Simulation summary

With r2SCAN with HSE06 band edges, we obtain for Zr on Ga's site in wurtzite GaN (P63mc) (in the growth that favours it most, with chemical potentials relative to the elements of -2.61 eV for Zr and 0 eV for Ga) (remark: not checked against measurements) a formation energy with Fermi level at valence band top (charge +1) of -0.89 eV and a formation energy with Fermi level in mid gap of 0.72 eV. Calculations on a Cu interstitial defect (Cu_i) in arsenic(III) selenide (C2/m) (growth conditions chosen to minimise the dopant's formation energy, Cu chemical potential -0.25 eV referenced to the element) with r2SCAN+rVV10 with HSE06 band edges (remark: a lower state may be missing; the defect may not keep this charge in a larger cell; not checked against measurements) yield a formation energy with Fermi level at valence band top (charge +2) of 0.26 eV.